crystal	space group	system	functional	remark	result
dimerized Si(100)-(2×1) surface saturated with one Cl atom per dimer atom	-	reaction MoO2Cl2 → MoO2Cl2(Cl)* (in which the surface's Si-Cl bond parts, with what it took from the surface in brackets), at a gas pressure of 10 Pa, in a 1.18 nm² simulation cell	transition-state theory on HSE06-D3(BJ)//r2SCAN+rVV10	r2SCAN+rVV10 missed its lab check on sticking probabilities	Arrhenius activation energy of the reaction from the adsorbed state at 250 °C 0.51 eV; lg(k/s⁻¹) for the reaction starting from the adsorbed state, 250 °C 6.0; log10(k_rev/s⁻¹) at 250 °C 6.3; base-10 logarithm of the per-site forward rate in s⁻¹ at 250 °C, assuming no reverse reaction -3.2
clean molybdenum (110) surface	-	reaction [C4H9O3P]H* + MoO2Cl2 → [C4H9O3P]MoOCl2(OH)* at a full inhibitor layer of butylphosphonic acid (bound by BuPO3H2 → PC4H10O3* + ½ H2; 5.9 per nm²), at a gas pressure of 10 Pa, in a 1.54 nm² simulation cell	transition-state theory on optB88-vdW//r2SCAN+rVV10	not checked against measurements; a higher saddle may lie on the way; with estimated vibrations	log10(k_rev/s⁻¹) at 400 °C -7.8; log10 γ (γ = reaction probability per collision) at 400 °C -22.5
F/NH-terminated a-Si3N4 (4.3 F/nm², 4.3 NH/nm²)	-	etch step (*N)SiF3 + HF(g) → *NH + SiF4(g) (HF breaking the last Si-N back bond; once the site has reacted with 2 HF), initial d(Si-F) = 1.57, 1.58, 1.58 Å and d(Si-N) = 1.67 Å at the reacting Si, 1.67 Å bond broken, cell area 1.16 nm²	r2SCAN+rVV10	not checked against measurements; its edge-sharing tetrahedra may be unusually reactive; one patch of a glass that a learned potential made; one site of one small amorphous model; the surface is metastable, as it has a lower form	relative energy of the separated products (separated reactants = 0) -0.46 eV; relative energy of the adsorbed product state (separated reactants = 0) -0.80 eV; desorption energy of the gas-phase product 0.35 eV
amorphous HfO2 network	-	one Ne atom, min.-energy site, 1 cell, d(center–nearest atom) = 1.71 Å in pristine glass, min. contact d(Ne···O) = 2.43 Å	r2SCAN on r2SCAN+rVV10 geometries	not checked against measurements; a learned potential made the glass; bonds of the glass change	solution energy E_sol (gas-phase reference, negative = bound) 1.14 eV
dissociation of adsorbed SiCl2N(CH3)2 into SiClN(CH3)2* and Cl* on Si-terminated C54 TiSi2(111)	-	-	rev-vdW-DF2	-	transition-state Si–Cl bond length for the bond being broken 2.70 Å; rigid-slab imaginary frequency at the first-order saddle point, given as a positive number 89 1/cm; net charge on the adsorbate at the saddle point (Bader partitioning) -0.85 e; zero-point energy correction to the forward activation energy -0.02 eV
zinc-blende aluminum phosphide	-	substitutional germanium on the phosphorus site	DD-RSH-CAM	this method missed its lab check	(0/+1) defect level above the top of the valence band 0.47 eV; (0/+1) defect level below the bottom of the conduction band 2.02 eV; (-1/0) defect level above the top of the valence band 1.01 eV; (-1/0) defect level below the bottom of the conduction band 1.48 eV
the gas-phase dissociative electron attachment e⁻ + CoCl(CO) → CoCl⁻ + CO	-	-	CCSD(T)//ωB97X-D3(BJ)	not checked against measurements	thermochemical threshold at 0 K 0.44 eV
formation of Mo(NH3)F5* and F* from Mo(NH3)F6* on the Mo/N-terminated β-Mo2N(001) slab	-	-	rev-vdW-DF2	this method missed its lab check; the program warned about an electronic state	reaction barrier measured from the adsorbed reactant 0.18 eV
amorphous In-Ga-Zn-O (In:Ga:Zn = 1:3:2)	-	Ga atom (bonded to 4 O; 2.43 Å from the defect) at interstitial H (charge -1; as a hydroxyl; nearest metals Ga at 2.4 Å, Zn at 2.5 Å, Zn at 2.5 Å, Zn at 2.7 Å and Ga at 2.7 Å)	HSE06 on r2SCAN geometries	such values missed their lab check; a learned potential made the glass; metals trap two of the electrons, and in HSE06 such forms are almost never as stable as charge +1; includes a lasting rearrangement of the glass	⁷¹Ga quadrupole coupling C_Q (eQV_zz/h) 20.9 MHz
oxygen vacancy near the a-Al2O3/a-InGaZn4O7 interface	-	site in the amorphous InGaZn4O7 film, 6.4 Å off interface 1, bonds to 1 gallium, 1 indium and 2 zinc	HSE06 hybrid DFT	one site in one model; shallow levels aren't counted; a lower structure may be missing	equilibrium charge state for EF = E_VBM of a-InGaZn4O7 2 e; stable charge state at the CBM of amorphous InGaZn4O7 0.00 e
alpha-quartz SiO2	P3221	Au on Si's site, net spin 0 μB at charge -1 and 1 μB at charge -2	r2SCAN meta-GGA	this method missed its lab check	(-2/-1) defect level above the top of the valence band 4.96 eV; (-2/-1) defect level below the bottom of the conduction band 1.65 eV
H/Si0.5Ge0.5(100)-(2×1) (one H per dimer atom) + 3.3 O(ads) per nm²	-	removal of one surface atom as SiH(g), periodic surface cell, 1.23 nm² in area	rev-vdW-DF2//r2SCAN+rVV10	not checked against measurements; a rebuilt layer, which a real surface needn't reach; an upper bound; one random arrangement of the alloy	ΔE_removal at the most favorable site found, with any ligands drawn from the surface 6.12 eV
gas-phase dissociative ionization e⁻ + SiI(OMe)2 → SiI(OMe)⁺ + OCH3 + 2 e⁻	-	-	CCSD(T)//ωB97X-D3(BJ)	not checked against measurements	thermochemical threshold at 0 K 11.65 eV
Ru(0001), with a full layer of H in fcc hollows	-	Si atom (in C7H20NSi, which has no bond to the surface; bonded to 3 C and N) of reacted SiMe3(NEt2) (turned into C7H20NSi (with H from the slab, with no bond to the surface)), coverage 0.99 per nm²	r2SCAN on r2SCAN+rVV10 geometries	other products may be lower; the hole is probably overscreened in this small cell; a charge-transfer final state, so the main line may lie higher	Bader charge of Si with the core hole (hole charge included) 1.88 e; increase in the adsorbate's Bader electron population with the core hole (an overestimate of the charge transfer) 0.57
polar orthorhombic HfO2 (S.G. 29, Pca21), 1.56% O site vacancies, uncompensated	-	(001) film, biaxial misfit strain +2%, Hf32O63 computational cell	r2SCAN+rVV10	-	volume per cation 33.96 Å3; ⟨δ_polar⟩ of the anions from fluorite sites 0.276 Å; σ∥ (mean in-plane stress, tensile positive) 8.8 GPa
HI adsorbed on Si-terminated HfSi(210) (axes b < c < a)	-	-	r2SCAN+rVV10//rev-vdW-DF2	the same calculation in rev-vdW-DF2 missed its lab check on binding energies	ΔG of adsorption at 200 °C and a pressure of 10 Pa, harmonic adsorbate model 0.31 eV; ΔG of adsorption at 300 °C and a pressure of 10 Pa, harmonic adsorbate model 0.53 eV; ΔG of adsorption at 400 °C and a pressure of 10 Pa, harmonic adsorbate model 0.75 eV